According to PET-OMAD-S (machine-learned potential), the ordered Sc0.8Al0.2N(110) surface (space group No. 87) (4.9 Å thick film) has a surface energy of 2.2 J/m². At the GGA-PBE level, ordered W0.5Mo0.5SeTe (space group No. 156) shows a calculated largest Eg near the Fermi energy of 0.712 eV and a calculated electronic gap between occupied and empty levels of 0.712 eV. At the GGA-PBEsol level, a (001)-oriented surface of TiO2 (titanium dioxide) (space group No. 62) (4.5 Å thick film) shows a mean nearest-neighbour distance of 1.850 angstrom, a slab thickness between the outermost nuclei of 3.224 angstrom and a minimum nearest-neighbour distance of 1.802 angstrom. According to GGA-PBE, Al_Sn in ordered Sn0.25Ge0.75 (space group No. 186) (25% Al substitution) has a N(E) within ~0.4 eV of EF of 0.174 states/eV per atom. At the GGA-PBE level, Ga substituting for Cd in CdAl2Te4 (space group I41/amd) (1 in 4) shows a calculated electronic gap between occupied and empty levels of 0.000 eV. According to LDA, a sheet of BN (boron nitride) has an electron affinity of 1.5 eV. At the r²SCAN level, the BaPtSi3(100) surface (space group No. 107) (8.8 Å thick film) shows a work function Φ of 3.6 eV. At the GGA-PBE level, a (111) film of Ni3Pd (about 8 Å thick, with Co for the outermost Ni) shows a mean nearest-neighbour distance of 2.486 angstrom, a thickness d from the bottommost to the topmost atom of 6.534 angstrom and a dNN between a substituted site and the rest of the film of 2.455 angstrom. According to GGA-PBEsol, Br3Cl3Cs2Ti (space group No. 160) has a wavenumber of the lowest-lying optical phonon at the Brillouin zone centre (negative if imaginary) of 39.05 1/cm. At the GGA-PBE level, ordered In0.8Ga0.2Sb (space group No. 160) (remark: doubtful) shows a N(E) within ~0.4 eV of EF of 0.036 states/eV per atom. At the GGA-PBEsol level, a sheet of HfS3SeSn shows a mean nearest-neighbour distance of 2.567 angstrom, a thickness d from the bottommost to the topmost atom of 3.295 angstrom, a unit-cell parameter a of 7.256 angstrom, a unit-cell edge length b of 12.81 angstrom, an average distance between Se and its 3 nearest neighbours of 2.681 angstrom and an average distance between S and its 3 nearest neighbours of 2.563 angstrom. According to LDA, the ordered In0.8Al0.2P(11-20) surface (space group No. 160) (6.1 Å thick film) has an electron affinity of 5.0 eV. At the LDA level, the ordered Ta0.25Nb0.75(110) surface (space group No. 225) (9.3 Å thick film) shows a work function Φ of 5.1 eV. At the GGA-PBE level, Bi_Hf in a sheet of ordered Hf0.5Ti0.5SSe (25% Bi substitution) shows a work function Φ of 5.9 eV. According to r2SCAN+rVV10, a (100)-oriented surface of HgTe (mercury telluride) (space group No. 119) (11.8 Å thick film) has a N(E) within ~0.2 eV of EF of 0.299 states/eV per atom. According to TPSS, the ordered Sn0.5Ge0.5Se0.5Te0.5(110) surface (space group No. 99) (11.8 Å thick film) has an ionization potential of 4.3 eV.